DFT results

According to r²SCAN+D3(BJ), AlB5Sb6 [Amm2, No. 38] (remark: doubtful: it includes the strain energy of another functional's geometry) has an E_form of 0.86 eV per atom.
At the LDA level, Au2In6Sn [P-3m1, No. 164] (P3m1-ordered, unlike-pair fraction 33%) (remark: doubtful: it includes the strain energy of another functional's geometry) shows an E_form of -0.16 eV per atom.
At the r2SCAN level, an isolated sheet of P2O3 (phosphorus trioxide) (remark: doubtful: it includes the strain energy of another functional's geometry) shows an E_form of -1.67 eV per atom.
At the rev-vdW-DF2 level, ordered Mo0.5W0.5SeTe [P3m1, No. 156] shows an E_form of -0.36 eV per atom.
According to PET-MAD-S 1.6 (machine-learned potential), ordered Ga0.5In0.5Sb [Cm, No. 8] has an E_form of 0.01 eV per atom.
According to PBE, Dy2Fe3Ni9As7 [P-6] has an E_form of -0.51 eV per atom.
According to LDA, W3VS8 [P-6m2, No. 187] (remark: doubtful: it includes the strain energy of another functional's geometry) has an E_form of -1.12 eV per atom.
According to SevenNet-l3i5 (machine-learned potential), Pb2ZrNbO6 [P4mm, No. 99] has an E_form of -2.15 eV per atom.
According to PBE, PbSe (lead selenide) [P6_3/mmc, No. 194] has an E_form of -0.47 eV per atom. As measured, PbSe (Fm-3m) has a formation enthalpy of -102.9 kJ/mol (298 K).
According to AM05, MgCdZn2O4 [Pm] (remark: doubtful: it includes the strain energy of another functional's geometry) has an E_form of -1.54 eV per atom.
According to MACE-MPA-0 (machine-learned potential), CdIn2Se4 (cadmium indium selenide) [Aem2, No. 39] has an E_form of -0.58 eV per atom.
At the PBE level, RuCo2NiSi8 [Pmmm, No. 47] (remark: doubtful: it includes the strain energy of another functional's geometry) shows an E_form of -0.33 eV per atom.
According to MACE-MPA-0+D3(BJ) (machine-learned potential), Ag2MgGeS4 [Ama2] has an E_form of -0.59 eV per atom.
At the PBE+D3 level, gamma-germanium nitride (remark: doubtful: it includes the strain energy of another functional's geometry) shows an E_form of -0.08 eV per atom. Experimentally, Ge3N4 (phase not stated) has a formation enthalpy of -0.0967 eV/atom (298 K).
At the PET-OMat-S (machine-learned potential) level, ordered Zn0.75Hg0.25S0.5Se0.5 [Pmm2, No. 25] shows an E_form of -0.59 eV per atom.
According to LDA, ordered Sc0.5Al0.5N [R-3m, No. 166] has an E_form of -1.96 eV per atom.